We ran r2SCAN meta-GGA on a cobalt atom occupying a hafnium lattice site in HZO (HfZrO4) (Pc, #7) (ordered alloy, lowest-energy configuration for each charge state) (remark: the supercell may bias an open shell's anisotropy; not checked against measurements) and found that its algebraically smallest eigenvalue of Pij, the elastic dipole tensor, in the -1 charge state with EF at the valence-band edge (positive if the crystal expands) is -3.7 eV, its intermediate principal value of the elastic dipole tensor (positive = expansive) for charge state -1, Fermi level at the VBM is -2.1 eV and its largest principal value of the elastic dipole tensor in charge state -1 with the Fermi level at the VBM (positive for lattice expansion) is 3.1 eV.